First-principles data

r2SCAN run on AcTaO₄ (I4₁/a, tetragonal), temperature: 600 finished: κph ∥ c (600 K, BTE, r2SCAN) = 1.66 W/m-K
PBE0 run on NaAlSi6O(CN2)4N6 (P21) finished: calculated minimum direct energy gap = 6.50 eV, density = 2.18 g/cm3, signed distance to the hull of all other phases (positive above) = 68 meV/atom
r2SCAN run on Ni₃Ge₂ (Pmmn, orthorhombic) finished: formation energy from the elements = -0.2 eV atom⁻¹
strained cells' levels (r²SCAN, without spin-orbit coupling) run on InGa₃N₄ (Cm, monoclinic) finished: hole deformation potential = 2.4 eV
strained cells' levels (r²SCAN, without spin-orbit coupling) run on MgCd2ZnO4 (Imma) finished: CBM deformation potential E_def = 4.5 eV
Boltzmann equation in the hybrid HSE06 run on hexagonal InGaO₃ (P6₃/mmc, hexagonal), temperature: 300 finished: HSE06 lattice thermal conductivity κ_lat at 300 K, averaged over x, y and z = 21.4 W/m-K, smallest eigenvalue of κ_lat (HSE06, phonon BTE, T = 300 K) = 19.76 W/m-K, ratio of maximum to minimum directional lattice thermal conductivity at 300 K from the Boltzmann transport equation with HSE06 = 1.13, phonon ⟨Γ/ω⟩ at 300 K (HSE06, BTE) = 1.65 %, off-diagonal share of the lattice thermal conductivity at 300 K in an HSE06 BTE calculation = 1.38 %
a learned potential, harmonic, on a structure that the potential relaxed and DFT didn't run on TiMo2Te6 (C2/m) finished: MLIP-predicted lowest ω_opt(Γ) (< 0 if imaginary) = -58 cm^-1, highest Γ-point phonon frequency without LO-TO splitting (machine-learning potential) = 276 cm^-1, phonon ω_min over cell-doubling q (ML potential, < 0 if imaginary) = -59 cm^-1, frequency of the most unstable phonon mode with a machine-learned interatomic potential (negative, or 0 if all modes are stable) = -59 cm^-1, maximum phonon frequency (machine-learning potential) = 277 cm^-1
r2SCAN run on Ca₅SnBr₄ (I4/m, tetragonal) finished: formation energy from the elements = -1.4 eV atom⁻¹
r2SCAN run on Sr2AlRhO6 (Cm), (010) surface finished: surface energy per unit area = 1.1 J m⁻²
r²SCAN+rVV10 run on NaBi₃S₅ (C2/c, monoclinic) finished: density = 5.76 g/cm3, signed distance to the hull of all other phases (positive above) = 25 meV/atom, atomisation energy per atom = 3.31 eV atom⁻¹
strained cells' levels (r²SCAN, without spin-orbit coupling) run on SnGeTe₂ (R3m, rhombohedral), temperature: 300, bands: hse06, carriers: holes, doping: 19 finished: hole deformation potential = 3.4 eV
r²SCAN+U run on potassium cuprate(III) (I4₁/amd, tetragonal) finished: density = 2.88 g/cm3, signed distance to the hull of all other phases (positive above) = 64 meV/atom
r2SCAN run on Ca2Al2O5 (Ima2) finished: density = 3.50 g/cm3, signed distance to the hull of all other phases (positive above) = -1 meV/atom, atomisation energy per atom = 6.15 eV atom⁻¹ [observed: density 3.481 g/cm³ (X-ray density)]
r²SCAN+rVV10 run on (110)-oriented ZnSb₂ surface (P2₁/c, monoclinic) finished: surface energy per unit area = 0.4 J m⁻²
r²SCAN+U run on Cu₄Mg₃MoO₈ (R3̄m, rhombohedral), temperature: 300, grain: 50 finished: lattice thermal conductivity along the most conductive direction at 300 K (BTE, r2SCAN+U) = 3.67 W/m-K, κl,avg (300 K, isotopically pure, BTE, r²SCAN+U) = 3.23 W/m-K, r2SCAN+U BTE 4ph share of heat-carrying phonon scattering at T = 300 K = 20.7 %, MFP above which phonons contribute half of κL at 300 K from the Boltzmann transport equation with r²SCAN+U = 5.0 nm, a-axis lattice thermal conductivity κ_lat at 300 K (r2SCAN+U, phonon BTE) = 2.93 W/m-K, κ_lat,b (300 K, BTE, r²SCAN+U) = 2.93 W/m-K
r2SCAN run on Ti₃NbN₄ (R3m, rhombohedral) finished: density = 6.16 g/cm3, signed distance to the hull of all other phases (positive above) = 53 meV/atom, atomisation energy per atom = 6.69 eV atom⁻¹, D(EF) = 0.41 per eV per atom
r2SCAN run on ScZrTa₂N₄ (P3̄m1, trigonal) finished: formation energy from the elements = -1.7 eV atom⁻¹
r2SCAN run on BaSr₂PbTe₄ (Cmmm, orthorhombic) finished: volume per atom = 39 Å3/atom
r2SCAN run on (001)-oriented BaAgCuSiTe₄ surface (I4̄, tetragonal) (remark: perhaps lowered by a distortion) finished: surface energy per unit area = 0.4 J m⁻²
an independent-particle absorption spectrum (r²SCAN, shifted to HSE06's gap) run on Cu12Si5O16 (I23) finished: calculated energy of the absorption threshold above the fundamental gap = 0.96 eV, optical birefringence at 589 nm = 0.000, refractive index at 589 nm = 1.77
r²SCAN+rVV10 run on TlGa13Te20 (R3) finished: calculated band gap = 0.8 eV
first-order quasi-harmonic phonons in HSE06 (with r²SCAN's k-mesh correction) run on YNbN₂ (P6₃/mmc, hexagonal) finished: HSE06 volume at 300 K including vibrational effects = 12.07 Å3/atom, fraction of the positive expansion contribution compensated by NTE modes (mode Grüneisen parameter γi < 0) at 300 K, calculated with HSE06 = 0.00 %
r2SCAN run on BaLaScTaO₆ (F4̄3m, cubic) finished: net magnetic moment μ = 0.0 μB/atom
r2SCAN run on Ba₄ZnGa₁₂Ge₄P₆ (I4̄3m, cubic) finished: density = 5.41 g/cm3, signed distance to the hull of all other phases (positive above) = 28 meV/atom, atomisation energy per atom = 3.50 eV atom⁻¹